With r²SCAN+D3(BJ), we obtain for NbVReWS8 (Pmm2) a density of states within about 0.4 eV of the Fermi level of 0.495 states/eV per atom.

Calculations on Zr4Ir7Co (C2/m) with DFT-r2SCAN yield a density of states within about 0.4 eV of the Fermi level of 0.930 states/eV per atom.

Calculations on Ti3NbCo12 (Cmmm, #65) (biaxial ε_∥ = -0.75%, (010) plane) with DFT-PBEsol yield a density of states within about 0.4 eV of the Fermi level of 1.244 states/eV per atom, an energy relative to the unstrained cell of 2.123 meV/atom and a mean in-plane stress, positive in tension of -3.818 GPa.

With PBE+D3(BJ), we obtain for Cu2SnTe3 (Cc, #9) a density of states within about 0.4 eV of the Fermi level of 0.273 states/eV per atom.